Computed values

C in Fd-3m, Be on C's site next to a vacancy of C, charge -2, spin 1, about C3v symmetry, nucleus: Be with 3 C at 1.73 Å, part of the defect, 2.32 Å from the atom with the most spin | HSE | A$_{iso}$(⁹Be): 6.05 MHz | ⁹Be anisotropic hyperfine parameter b (A∥ = a + 2b): -0.23 MHz | ⁹Be nuclear quadrupolar coupling constant C$_Q$: 1.18 MHz | η$_Q$: 0.00 | site spin magnetisation (Voronoi-cell integration): -0.018 electrons | PAW-sphere s spin population of the atom: -0.009 electrons
wurtzite gallium mononitride in P6$_3$mc, Mg-Be pair (Mg$_\text{Ga}$–Be$_\text{Ga}$), charge -1, spin 1/2, about C1 symmetry, nucleus: Be with 4 N at 1.79 to 1.83 Å, part of the defect, 1.83 Å from the atom with the most spin | PBEsol on HSE06 geometries | A$_{iso}$(⁹Be): 2.55 MHz | ⁹Be anisotropic hyperfine parameter b (A∥ = a + 2b): -0.50 MHz | ⁹Be nuclear quadrupolar coupling constant C$_Q$: 0.32 MHz | site spin magnetisation (Voronoi-cell integration): 0.001 electrons